Calculated properties

r2SCAN+rVV10 on rev-vdW-DF2 geometries gives an ordered monolayer of the sulfonic acid C18H38O3S (R-SO3H → RSO3* + H*, R = octadecyl, H* on a surface anion) on clean rutile GeO2(110) slab (remark: not checked against measurements; sensitive to the slab's thickness; a small difference, which magnifies errors) a differential reaction energy per molecule from 2.80 to 3.74 molecules/nm² (negative = favorable) of -2.7 eV.
PBEsol on HSE06 geometries predicts that vanadium in an interstitial position adjacent to a substitutional gold dopant in elemental silicon (Si) (charge -1, spin 3/2, about C3v symmetry, nucleus: Au with 4 Si at 2.31 to 2.46 Å and 1 V at 2.61 Å, part of the defect, 2.61 Å from the atom with the most spin) (remark: sensitive to the k-mesh) has a net spin within the atom's Voronoi cell of -0.002 electrons.
r²SCAN gives Sb_N in Ta4N3 in #139 (vacancy-ordered rock-salt structure, the lowest of the inequivalent sites) a q_Bader(Sb) of -1.12 e, a Sb site moment, m(Sb) of 0 Bohr magnetons, a relaxation volume ΔV_rel of 22.1 Å^3, a minimum Sb-Ta distance of 2.51 Å and a minimum Sb-N distance of 3.08 Å.
optB88-vdW//rev-vdW-DF2 gives CH3 adsorbed on a Ru(0001) slab already carrying 1.9 chd per nm² (1.59 nm² cell, chd: 1,3-cyclohexadiene) (remark: the same calculation in rev-vdW-DF2 missed its lab check on clean surfaces) an energy of adsorption (negative = exothermic) of -2.17 eV.
r2SCAN on HSE06 geometries gives a nearest-neighbor N_i–Fe_Ga pair in gallium mononitride (GaN) (charge 0, spin 2, about Cs symmetry, nucleus: Ga with 4 N at 1.92 to 1.93 Å, 3.34 Å from the atom with the most spin, mean of 2 alike) a ⁶⁹Ga nuclear quadrupole coupling eQV_zz/h of 17.5 MHz and a net spin within the atom's Voronoi cell of 0.009 electrons.
DD-PBE0 on HSE06 geometries predicts that Y on Zr's site in HfZrO4 in Pc (polar orthorhombic phase, Hf and Zr in alternate (001) planes, charge 0, spin 1/2, about C1 symmetry, nucleus: Y with 7 O at 2.15 to 2.38 Å, part of the defect, 2.38 Å from the atom with the most spin) (remark: a lower, rearranged state exists; the isotropic part lacks core polarization) has an A_iso(⁸⁹Y) of 1.09 MHz and an axial component b of the ⁸⁹Y hyperfine tensor (where A∥ = a + 2b) of -0.55 MHz.
r²SCAN gives an O atom (bonded to 4 In; 3.56 Å from the defect) at an O vacancy holding two H (charge +2; as one H on metal and a hydroxyl; the missing O was bonded to 3 In; nearest metals In at 2.0 Å, In at 2.3 Å, In at 2.7 Å, Zn at 2.8 Å and In at 3.5 Å) in amorphous indium zinc oxide with an atomic In:Zn ratio of 5:1 (remark: such values missed their lab check; a learned potential made the glass) a NQCC C_Q for ¹⁷O of 2.11 MHz and an electric-field-gradient (EFG) asymmetry η of 0.53.
ωB97M-V/SMD//B3LYP-D4 with no outer waters gives [Sn(C2H4NO2)(OH)4]⁻(aq) (octahedral, singlet, ligand bound by 1 amine N and 1 carboxyl O; ligand, in any protonation state: glycinate) a Sn IAO atomic charge of 1.91 e, a total IAO charge on the glycinate ligand of -0.49 e, an average IAO charge per hydroxide ligand of -0.61 e and a charge of the most positive hydrogen atom in the intrinsic atomic orbital basis of 0.383 e.
r2SCAN with HSE06 band edges predicts that Sr on Sc's site in ScAl7N8 in Cm (an ordered alloy, in the growth that favours it most, with chemical potentials relative to the elements of -0.75 eV for Sr and -3.33 eV for Sc) (remark: the host itself is unstable; the chemical potentials are unsure; not converged with the cell's size; not checked against measurements) has a defect formation energy of the -1 charge state for E_F at the valence band edge of 5.39 eV and a formation energy (E_F = E_g/2) of 2.71 eV.
r2SCAN-D4/SMD//B3LYP-D4 with no outer waters gives the aqueous conversion of [Co(C5H7O2)2(H2O)2] (octahedral, quartet, ligand bound by 4 carbonyl O) to [Co(C5H7O2)2] (tetrahedral, quartet, ligand bound by 4 carbonyl O) (balanced by liquid water; ligand, in any protonation state: acetylacetonate) (remark: not checked against measurements) a Gibbs energy change under standard-state conditions at 25 °C of 8.9 kJ/mol.
GGA-PBEsol gives Ru substituting for Si at the coincidence interface of C54 TiSi2(001) with Ru(0001) (one solute atom per 0.79 nm², matched at 1:3 surface cells, rotated by 29.9°, Ru strained by 2% and 1.4%, with a the shortest axis and c the longest) (remark: the same calculation in r2SCAN missed its lab check; an idealized interface, with no sites tried inside the Ru; the conductor would break within itself first) a solute-induced change in the work of separation per solute atom in the Rice-Wang model, solute on the TiSi2 side after fracture (negative = embrittling) of -0.94 eV.
HSE gives V_Ga near the interface of pseudomorphic Al0.5Ga0.5N on GaN(0001) (1.0 Å into the GaN from interface 1, the Ga face, (0001), of GaN against Al0.5Ga0.5N, at a site bonded to 4 N) (remark: one site in one model; the defect moves or rebonds away from this site; a broken-symmetry spin state; this method missed its lab check) a U_eff = E(q+1) + E(q−1) − 2E(q) at q = +1 of -0.19 eV.
HSE06 ΔSCF on r2SCAN geometries predicts that a Zn atom (neighbours O at 1.93, 1.98, 2.00 and 2.06 Å; nearest metal Zn at 2.76 Å) in amorphous indium zinc oxide with an atomic In:Zn ratio of 1:5 (defect-free, quenched sample 5) (remark: not checked against measurements; a learned potential made the glass) has a core-electron binding energy shift ΔCEBE of Zn 2p from the Zn mean in the defect-free film of -0.09 eV.
GGA-PBEsol gives Zn at the Σ9 symmetric tilt grain boundary with [1-10] tilt axis and (114) habit plane in fcc Ir (one solute atom per 1.25 nm²) (remark: the same calculation in r2SCAN missed its lab check) an E_seg at the most favorable segregation site, relative to a substitutional site in bulk Ir (negative if bound) of -0.53 eV.
r2SCAN with HSE06 band edges gives Pt_i in hawleyite (cadmium monosulfide) (with the pure elements as reservoirs) (remark: a lower state may be missing; not checked against measurements) a formation energy (E_F = E_g/2) of 1.70 eV and an equilibrium charge state for a mid-gap Fermi level of 0.00 e.
r²SCAN predicts that Pt_i migration in monoclinic zirconium(IV) oxide in #14 (path: the lowest for long-range travel along one line, charge +2) (remark: a rival form or path lies close; not checked against measurements) has a lowest eigenvalue of the saddle-point elastic dipole tensor relative to the orientation-averaged ground state (positive for lattice expansion) of -2.1 eV, a middle principal value of the elastic dipole difference between the transition state and the orientational average of the ground state, positive for expansion of 15.2 eV and a max. principal value of the migration dipole tensor, transition state minus orientational average of the ground state (> 0 for expansion) of 19.0 eV.